DFT results

compound & space group & method & remark & E$_{form}$ [eV atom⁻¹] \\
\hline
Ta2SC & P63/mmc & PET-MAD-S 1.6 (machine-learned potential) & - & -0.89 \\
Cd2HgSe3 & Imm2 & vdW-DF & - & -0.53 \\
Al$_4$Au$_2$PtPdLa$_2$ & Amm2 & PBEsol & - & -0.86 \\
Mn$_5$SeTe$_4$ & I$\bar{4}$m2 & LDA & not the ground state; doubtful: it includes the strain energy of another functional's geometry & 0.15 \\